First-principles data

With ωB97X-D3(BJ), we obtain for the gas-phase ligand exchange Rh(acac)(cod) + AlCl3 → Rh(cod)Cl + Al(acac)Cl2 (acac: acetylacetonate, cod: 1,5-cyclooctadiene) a transition-state entropy at 298 K and 1 bar (relative to the separated reactants, singlet path, step 2 of 2) of -191.7 J/(mol K) and a zero-point contribution to the transition-state enthalpy (relative to the separated reactants, singlet path, step 2 of 2) of 3.8 kJ/mol.